At the rev-vdW-DF2 level, hexagonal-diamond Ge (space group P63/mmc, No. 194) (+1% uniaxial strain parallel to [11-20]) shows an E(ε) − E(0) of 0.708 meV atom⁻¹ and an applied uniaxial stress (σ > 0 for tension) of 1.008 GPa.

At the PET-MAD-S 1.6+D3(BJ) (machine-learned potential) level, β-BiI (biaxially strained by +1.2% in the (100) plane) shows an E(ε) − E(0) of 0.931 meV atom⁻¹ and a mean in-plane normal stress in the tension-positive convention of 0.313 GPa.

At the MACE-MPA-0+D3(BJ) (machine-learned potential) level, Mg3CdZn4O8 (space group Pm, No. 6) (biaxially strained by +1.5% in the (001) plane) shows an E(ε) − E(0) of 3.087 meV atom⁻¹ and a mean in-plane normal stress in the tension-positive convention of 2.566 GPa.

At the revPBE level, rutile TiO2 (space group P42/mnm) (+0.75% uniaxial strain along [001]) (remark: doubtful: it includes the strain energy of another functional's geometry) shows an E(ε) − E(0) of -1.761 meV atom⁻¹.

At the DFT (PBE) level, In2GaAs3 (space group I-4m2, No. 119) (biaxially strained by -2.4% in the (001) plane) shows an E(ε) − E(0) of 8.657 meV atom⁻¹ and a mean in-plane normal stress in the tension-positive convention of -2.060 GPa.

According to rigid-ion Morse (force field), alpha-quartz GeO2 (space group P3221) (-0.75% biaxial strain in the (11-20) plane) has an E(ε) − E(0) of 0.213 meV atom⁻¹ and a mean in-plane normal stress in the tension-positive convention of -0.271 GPa.

According to DFT-LDA, Ta2O5 (space group Cmmm, No. 65) (+1% uniaxial strain parallel to [010]) has an E(ε) − E(0) of 1.296 meV atom⁻¹ and an applied uniaxial stress (σ > 0 for tension) of 2.990 GPa.

At the DFT (PBEsol) level, MgZn3Te4 (space group I-42m, No. 121) (uniaxial strain ∥ [110]: +1.6%, transverse dimensions constant) shows an E(ε) − E(0) of 1.612 meV atom⁻¹ and an applied uniaxial stress (σ > 0 for tension) of 1.188 GPa.